DFT results

[r2SCAN+rVV10] pristine Ru(0001), band of the symmetric B-Cl stretch of Cl bonded to B and Ru (mixed with the Ru-B stretch of B bonded to two Cl and three Ru; one mode per cell) at the reacting site after the step BCl3 → BCl2* + Cl*, lateral cell size 1.0 nm² (remark: the product may have lower forms): mean length of the stretching bonds = 1.884 Å, Cartesian force constant between the bond's two atoms (along the bond) = 6.2 eV/Å², share of the named motion in the band = 55 %
[PBEsol] β-Si3N4(0001) with surface densities of 6.0 nm⁻² for NH2 and 6.0 nm⁻² for NH, band of the Si-N stretch of NH2 bonded to Si (mixed with the motion of the slab's own bonds; 6 modes per cell) at the reacting site after the step N-H* + MoF6 → N-MoF5* + HF, lateral cell size 1.5 nm² (remark: other bonds also changed, which the equation doesn't show; the product may have lower forms): mean length of the stretching bonds = 1.720 Å